an In vacancy near the interface of HfO2 on In-terminated InAs(001), 3.5 Å into the InAs from interface 2, the lower cation-terminated (001) face of InAs against HfO2, at a site bonded to 4 As; r2SCAN (remark: one site in one model; one charge is only metastable; a nearby site is lower; a lower state of another sort isn't counted; not converged with the cell's size; the same calculation in HSE06 missed its lab check); transition level above valence band of InAs (-1/-3): 0.48 eV